| crystal | space group | functional | result |
|---|---|---|---|
| monoclinic NbV₃B₄ | Cm | PET-MAD-S 1.6 (machine-learned potential) | polycrystalline shear modulus in the Voigt-Reuss-Hill approximation 207.7 GPa; polycrystalline Young's modulus (Hill) 483.4 GPa; maximum zone-centre vibrational frequency of the computational cell 755.9 1/cm; NbB–VB mixing energy (Cmcm endmembers as reference) 61.56 meV/atom; Hill-averaged Poisson ratio 0.164; polycrystalline longitudinal sound velocity 9.127 km/s |
| Rb4SSe | R-3m | GGA-PBEsol | polycrystalline shear modulus in the Voigt-Reuss-Hill approximation 7.42 GPa; polycrystalline Young's modulus (Hill) 19.36 GPa; elastic stiffness constant C11 25.78 GPa; elastic stiffness constant C12 11.33 GPa; elastic stiffness constant C13 12.18 GPa |
| tetragonal TiMoCu | P4/nmm | MACE-MPA-0 (machine-learned potential) | polycrystalline shear modulus in the Voigt-Reuss-Hill approximation 66.27 GPa; polycrystalline Young's modulus (Hill) 176.1 GPa; elastic stiffness constant C11 283.1 GPa; elastic stiffness constant C12 111.2 GPa; elastic stiffness constant C13 108.6 GPa; elastic stiffness constant C33 320.2 GPa |
| rhombohedral BaLa₃ | R3̄m | PET-OMAD-S (machine-learned potential) | polycrystalline shear modulus in the Voigt-Reuss-Hill approximation 3.85 GPa; polycrystalline Young's modulus (Hill) 10.77 GPa; elastic stiffness constant C11 28.16 GPa; elastic stiffness constant C12 17.56 GPa; elastic stiffness constant C13 10.39 GPa; elastic stiffness constant C33 26.78 GPa |
| V2Pt9Ga | P4/mmm | MACE-MPA-0 (machine-learned potential) | polycrystalline shear modulus in the Voigt-Reuss-Hill approximation 90.64 GPa; polycrystalline Young's modulus (Hill) 241.5 GPa; elastic stiffness constant C11 344.8 GPa; elastic stiffness constant C12 195.4 GPa; elastic stiffness constant C13 189.5 GPa; elastic stiffness constant C33 321.0 GPa |
| tetragonal FeRhPd | P4/nmm | PET-OMat-S (machine-learned potential) | polycrystalline shear modulus in the Voigt-Reuss-Hill approximation 130.8 GPa; polycrystalline Young's modulus (Hill) 338.4 GPa; elastic stiffness constant C11 469.8 GPa; elastic stiffness constant C12 136.7 GPa; elastic stiffness constant C13 218.7 GPa; elastic stiffness constant C33 367.1 GPa |
| trigonal K₃H₂F | P3̄m1 | SevenNet-0 (machine-learned potential) | polycrystalline shear modulus in the Voigt-Reuss-Hill approximation 11.17 GPa; polycrystalline Young's modulus (Hill) 29.03 GPa; elastic stiffness constant C11 39.03 GPa; elastic stiffness constant C12 17.26 GPa; elastic stiffness constant C13 16.55 GPa; elastic stiffness constant C33 38.66 GPa |
| Cu4ZnCoPb2Se8 | Amm2 | MACE-MPA-0 (machine-learned potential) | polycrystalline shear modulus in the Voigt-Reuss-Hill approximation 11.64 GPa; polycrystalline Young's modulus (Hill) 32.31 GPa; maximum zone-centre vibrational frequency of the computational cell 221.2 1/cm; Cu₂CoPbSe₄–Cu₂ZnPbSe₄ mixing energy (I4̄2m endmembers as reference) -0.353 meV/atom; Hill-averaged Poisson ratio 0.388; polycrystalline longitudinal sound velocity 3.226 km/s |
| trigonal Ba₂SH₂ | P3̄m1 | PET-MAD-S 1.6 (machine-learned potential) | polycrystalline shear modulus in the Voigt-Reuss-Hill approximation 25.03 GPa; polycrystalline Young's modulus (Hill) 60.88 GPa; Hill-averaged Poisson ratio 0.216; polycrystalline longitudinal sound velocity 4.152 km/s; polycrystalline transverse sound velocity 2.499 km/s; Debye temperature from elastic wave velocities 279.3 K |
| CoPdNi2 | I-4m2 | EAM (force field) | polycrystalline shear modulus in the Voigt-Reuss-Hill approximation 56.92 GPa; polycrystalline Young's modulus (Hill) 152.7 GPa; elastic stiffness constant C11 198.2 GPa; elastic stiffness constant C12 143.1 GPa; elastic stiffness constant C13 138.9 GPa; elastic stiffness constant C33 205.2 GPa |
| tetragonal TaPtNiCu | I4̄m2 | EAM (force field) | polycrystalline shear modulus in the Voigt-Reuss-Hill approximation 49.88 GPa; polycrystalline Young's modulus (Hill) 138.1 GPa; elastic stiffness constant C11 234.6 GPa; elastic stiffness constant C12 205.1 GPa; elastic stiffness constant C13 178.0 GPa; elastic stiffness constant C33 212.6 GPa |
| monoclinic Mg₃Rh₂Zn₄ | C2/m | PET-OMat-S (machine-learned potential) | polycrystalline shear modulus in the Voigt-Reuss-Hill approximation 39.43 GPa; polycrystalline Young's modulus (Hill) 103.2 GPa; Hill-averaged Poisson ratio 0.309; polycrystalline longitudinal sound velocity 4.692 km/s; polycrystalline transverse sound velocity 2.467 km/s; Debye temperature from elastic wave velocities 330.2 K |
| PdCu4 | I4/m | EAM (force field) | polycrystalline shear modulus in the Voigt-Reuss-Hill approximation 30.61 GPa; polycrystalline Young's modulus (Hill) 84.82 GPa; elastic stiffness constant C11 156.8 GPa; elastic stiffness constant C12 98.90 GPa; elastic stiffness constant C13 115.6 GPa; elastic stiffness constant C33 138.2 GPa |
| LaScPd2 | P4/mmm | MACE-MPA-0 (machine-learned potential) | polycrystalline shear modulus in the Voigt-Reuss-Hill approximation 24.96 GPa; polycrystalline Young's modulus (Hill) 67.08 GPa; elastic stiffness constant C11 96.17 GPa; elastic stiffness constant C12 53.90 GPa; elastic stiffness constant C13 55.45 GPa; elastic stiffness constant C33 127.8 GPa |
| triclinic Ba₃NiRu₂Ir₃Sb₂As₄ | P1 | PET-OMat-S (machine-learned potential) | polycrystalline shear modulus in the Voigt-Reuss-Hill approximation 29.59 GPa; polycrystalline Young's modulus (Hill) 77.50 GPa; maximum zone-centre vibrational frequency of the computational cell 250.4 1/cm; Ba₃NiRu₂Ir₃As₆–Ba₃NiRu₂Ir₃Sb₆ mixing energy (F222 endmembers as reference) 11.24 meV/atom; Hill-averaged Poisson ratio 0.310; polycrystalline longitudinal sound velocity 3.523 km/s |
| tetragonal CoCu₃Al₅ | I4̄m2 | PET-OMat-S (machine-learned potential) | polycrystalline shear modulus in the Voigt-Reuss-Hill approximation 21.10 GPa; polycrystalline Young's modulus (Hill) 59.04 GPa; elastic stiffness constant C11 137.9 GPa; elastic stiffness constant C12 71.73 GPa; elastic stiffness constant C13 81.57 GPa; elastic stiffness constant C33 134.1 GPa |